Task: estimate the DFT-r2SCAN result for Zr₆C₅N (P-31m) (remark: doubtful: it includes the strain energy of another functional's geometry).
Answer: E_mix (ref. ZrN and ZrC, both P63/mmc) 9.794 meV per atom

Task: estimate the DFT-r2SCAN result for Zr₃C₂N (P6₃22) (remark: doubtful: it includes the strain energy of another functional's geometry).
Answer: E_mix (ref. ZrN and ZrC, both P63/mmc) 12.13 meV per atom